In experiments on Si (Fd-3m), the defect level above the valence band is 0.82 eV (for Ni, acceptor). At the r2SCAN level, a Ni substitutional in diamond cubic silicon in #227 (in its lowest form at each charge) (remark: the spin is unsure) shows a transition level above valence band (0/-1) of 0.49 eV, a pressure coefficient of the transition level's height above the valence band (0/-1) of 1 meV/GPa and a pressure coefficient of the transition level's depth below the conduction band (0/-1) of -19 meV/GPa.
According to HSE06, interstitial Co in monoclinic HfO2 in P21/c (net spin 1 μB at charge +2 and 2 μB at charge +1) has a transition level above valence band (+2/+1) of 3.06 eV and a transition level below conduction band (+2/+1) of 2.66 eV.
According to HSE06, the Ta interstitial in sinoite (disilicon dinitride oxide) (remark: a lower state may be missing; spin-orbit coupling matters here, and is left out; less sure for a partly filled d or f shell; a charge may not be stable; the carriers may be the host's own; the host's gap may be too narrow; this method missed its lab check) has a transition level above valence band (+4/+3) of 0.17 eV and a transition level below conduction band (+4/+3) of 6.42 eV.
At the HSE06 level, a Nb substitutional in diamond-cubic germanium (remark: an unsure finite-size correction; spin-orbit coupling matters here, and is left out; less sure for a partly filled d or f shell; this method missed its lab check) shows a transition level above valence band (+1/0) of 0.16 eV and a transition level below conduction band (+1/0) of 0.60 eV.
According to HSE06, the complex formed by B at the Si position and a C vacancy defect in 4H-silicon carbide in #186 (in its lowest form at each charge) (remark: its two charges lie on unlike sites or axes; not checked against measurements) has a transition level above valence band (+1/0) of 2.18 eV, a pressure coefficient of the transition level's height above the valence band (+1/0) of 1 meV/GPa and a pressure coefficient of the transition level's depth below the conduction band (+1/0) of 2 meV/GPa.
At the r²SCAN with HSE06 band edges level, the Mo interstitial in monoclinic boron carbide in #8 (remark: a lower state may be missing; less sure for a partly filled d or f shell; a charge may not be stable; the host's gap may be too narrow) shows a transition level above valence band (+1/0) of 1.56 eV and a transition level below conduction band (+1/0) of 2.24 eV.
At the DD-r²SCAN level, the complex formed by Ge at the Ga position and the H interstitial in wurtzite gallium nitride in #186 (net spin 0 μB at charge +2 and 1 μB at charge +1, in a metastable form at charge +2) (remark: one charge is never the lowest (negative U); the pair isn't bound at some charges) shows a transition level above valence band (+2/+1) of 2.44 eV and a transition level below conduction band (+2/+1) of 1.25 eV.
At the G0W0@r²SCAN + r²SCAN relaxation energies level, B on Ta's site in B-Ta2O5 in C2/c (remark: a charge may not be stable; the host's gap is unsure; the carriers probably lie mostly on the host's atoms; not converged with the cell's size; not checked against measurements) shows a transition level above valence band (+3/+2) of 0.71 eV and a transition level above valence band (+2/+1) of 1.47 eV.
According to rev-vdW-DF2, N_O point defect in suspended monolayer BiOCl (remark: such values missed their lab check) has a transition level above valence band (+2/-1) of 0.55 eV, a transition level below conduction band (+2/-1) of 2.20 eV and a transition level relative to the vacuum level (+2/-1) of -7.11 eV.
According to r²SCAN+rVV10 with spin–orbit coupling, intralayer Co interstitial in free-standing monolayer 1T-SnS2 (remark: the same atoms are lower as another defect; a charge between them is left out, and may be lower; such values missed their lab check) has a transition level above valence band (+2/0) of 0.61 eV, a transition level below conduction band (+2/0) of 1.35 eV and a transition level relative to the vacuum level (+2/0) of -6.50 eV.
At the dielectric-dependent range-separated hybrid r²SCAN level, Zr_Se defect in a free-standing 1T-ZrSe2 monolayer (remark: a shallow level, mostly set by the cell's size; depends on the cell's size; the same atoms are lower as another defect; such values missed their lab check) shows a transition level above valence band (+1/0) of 1.33 eV, a transition level below conduction band (+1/0) of 0.49 eV and a transition level relative to the vacuum level (+1/0) of -5.16 eV.
According to r2SCAN, an oxygen divacancy in monoclinic IGZO in #10 (with its cations ordered, on the O site with 1 Ga + 3 In neighbours at a mean 2.15 Å and the O site with 1 Ga + 3 In neighbours at a mean 2.15 Å, net spin 1 μB at charge +3 and 0 μB at charge +2) (remark: one charge is never the lowest (negative U); this method missed its lab check) has a transition level above valence band (+3/+2) of 0.60 eV and a transition level below conduction band (+3/+2) of 1.19 eV.
According to HISS, the complex formed by C at the Si position and the H interstitial in β-silicon nitride in #176 (net spin 1 μB at charge 0 and 0 μB at charge -1, in a metastable form at charge 0) (remark: it has rearranged away from the named sites; one charge is never the lowest (negative U); this method missed its lab check) has a transition level above valence band (0/-1) of 2.31 eV and a transition level below conduction band (0/-1) of 4.32 eV.
According to HSE06, the Co interstitial in alpha-gallium oxide (remark: a lower state may be missing; less sure for a partly filled d or f shell; the host's gap may be too narrow; this method missed its lab check) has a transition level above valence band (+3/+2) of 2.07 eV, a transition level below conduction band (+3/+2) of 2.57 eV, a transition level above valence band (+2/+1) of 3.70 eV and a transition level below conduction band (+2/+1) of 0.94 eV.
At the HSE06 level, the W_Mo-V_Se defect pair in a free-standing 2H-MoSe2 monolayer (remark: such values missed their lab check) shows a transition level above valence band (0/-1) of 1.48 eV, a transition level below conduction band (0/-1) of 0.50 eV and a transition level relative to the vacuum level (0/-1) of -4.25 eV.
At the rev-vdW-DF2 level, Cl on Se's site beside Cl on Se's site in the same plane in free-standing monolayer 2H-WSe2 (remark: such values missed their lab check) shows a transition level above valence band (+2/+1) of 0.15 eV, a transition level below conduction band (+2/+1) of 1.45 eV, a transition level relative to the vacuum level (+2/+1) of -5.17 eV, a transition level above valence band (+1/0) of 0.67 eV, a transition level below conduction band (+1/0) of 0.93 eV and a transition level relative to the vacuum level (+1/0) of -4.65 eV.
According to HISS, P at the Si position in quartz (silica) in #154 (net spin 0 μB at charge +1 and 1 μB at charge 0) (remark: one charge is never the lowest (negative U); this method missed its lab check) has a transition level above valence band (+1/0) of 7.30 eV and a transition level below conduction band (+1/0) of 1.68 eV.
At the DD-r²SCAN level, S on C's site in C in Fd-3m (in its lowest form at each charge) shows a transition level above valence band (+1/0) of 3.97 eV, a pressure coefficient of the transition level's height above the valence band (+1/0) of 2 meV/GPa and a pressure coefficient of the transition level's depth below the conduction band (+1/0) of 3 meV/GPa.
According to G0W0@r²SCAN + r²SCAN relaxation energies, As at the O position in monoclinic HZO in #4 (an ordered alloy, on the 2a site with 2 Zr + 1 Hf + 1 O neighbours at a mean 2.21 Å) (remark: an unsure finite-size correction; the host's gap may be too narrow; not converged with the cell's size; not checked against measurements) has a transition level above valence band (+7/+5) of 1.81 eV and a transition level above valence band (+5/+3) of 2.26 eV.
At the DD-RSH-CAM level, Ba on Zr's site in monoclinic ZrO2 in P21/c shows a transition level above valence band (-1/-2) of 2.29 eV and a transition level below conduction band (-1/-2) of 4.00 eV.
According to r²SCAN+rVV10, W-site Zn in free-standing 2H-WS2 single layer (remark: such values missed their lab check) has a transition level above valence band (-1/-2) of 2.22 eV, a transition level below conduction band (-1/-2) of -0.24 eV and a transition level relative to the vacuum level (-1/-2) of -3.74 eV.
At the dielectric-dependent range-separated hybrid r²SCAN level, a vacancy on an inner site of N in free-standing monolayer MoSi2N4 (remark: such values missed their lab check) shows a transition level above valence band (+1/0) of 1.12 eV, a transition level below conduction band (+1/0) of 1.72 eV, a transition level relative to the vacuum level (+1/0) of -4.90 eV, a transition level above valence band (0/-1) of 1.93 eV, a transition level below conduction band (0/-1) of 0.92 eV and a transition level relative to the vacuum level (0/-1) of -4.10 eV.
At the dielectric-dependent range-separated hybrid r²SCAN level, Ti substitution at Mo paired with a neighbouring H adatom, free-standing 2D 2H-MoS2 (remark: the same atoms are lower as another defect; such values missed their lab check) shows a transition level above valence band (+1/0) of 0.29 eV, a transition level below conduction band (+1/0) of 2.46 eV, a transition level relative to the vacuum level (+1/0) of -6.37 eV, a transition level above valence band (0/-1) of 1.20 eV, a transition level below conduction band (0/-1) of 1.56 eV and a transition level relative to the vacuum level (0/-1) of -5.46 eV.
At the r²SCAN+rVV10 with spin–orbit coupling level, Si on an outer site of N in free-standing monolayer WSi2N4 (remark: a shallow level, mostly set by the cell's size; depends on the cell's size; such values missed their lab check) shows a transition level above valence band (0/-1) of 0.38 eV, a transition level below conduction band (0/-1) of 1.85 eV and a transition level relative to the vacuum level (0/-1) of -4.84 eV.
According to HISS, Ge on N's site in wurtzite AlN in P63mc (net spin 1 μB at charge 0 and 0 μB at charge -1) (remark: this method missed its lab check) has a transition level above valence band (0/-1) of 3.41 eV and a transition level below conduction band (0/-1) of 3.20 eV.
At the HSE06 level, O2 group replacing one S atom in a suspended 1T-HfS2 monolayer (remark: the same atoms are lower as another defect; a charge is only barely stable; such values missed their lab check) shows a transition level above valence band (+2/0) of 0.02 eV, a transition level below conduction band (+2/0) of 2.16 eV and a transition level relative to the vacuum level (+2/0) of -7.03 eV.
According to HSE06, N on O's site in amorphous In-Ga-Zn oxide (In:Ga:Zn = 2:1:2) (at an O site originally bonded to Ga at 1.94 Å, Zn at 1.98 Å, Zn at 1.99 Å, In at 2.22 Å) (remark: a learned potential made the glass; not checked against measurements, and a related check on crystals missed; one site in one model; includes a lasting rearrangement of the glass) has a transition level above valence band (+1/-1) of 1.70 eV.
According to DD-RSH-CAM, the Cr interstitial in tetragonal GeSi3 in #115 (an ordered alloy) (remark: a lower state may be missing; a less sure level; may be too deep; less sure for a partly filled d or f shell; this method missed its lab check) has a transition level above valence band (+1/0) of 0.85 eV and a transition level below conduction band (+1/0) of 0.04 eV.
According to r²SCAN with HSE06 band edges, Ga at the Al position in alpha-alumina in #167 (remark: the host's gap may be too narrow) has a transition level above valence band (0/-2) of 7.59 eV and a transition level below conduction band (0/-2) of 0.52 eV.
According to r²SCAN+rVV10 with HSE06 band edges, Ta at the B position in h-boron nitride (remark: spin-orbit coupling matters here, and is left out; less sure for a partly filled d or f shell; a charge may not be stable; the host's gap may be too narrow) has a transition level above valence band (-1/-2) of 5.23 eV and a transition level below conduction band (-1/-2) of 0.28 eV.
At the r²SCAN with HSE06 band edges + a hydrogenic model with r²SCAN's band mass level, Y on Zn's site in zinc-blende ZnSe in F-43m (remark: the host's gap may be too narrow; this method missed its lab check) shows a transition level above valence band (+1/0) of 2.40 eV and a transition level below conduction band (+1/0) of 0.02 eV.
At the HSE06 level, interstitial Ru in cubic Y2O3 in Ia-3 (remark: a lower state may be missing; less sure for a partly filled d or f shell; the carriers may be the host's own; a charge may not be stable; the host's gap may be too narrow; this method missed its lab check) shows a transition level above valence band (+4/+3) of 0.52 eV and a transition level below conduction band (+4/+3) of 5.13 eV.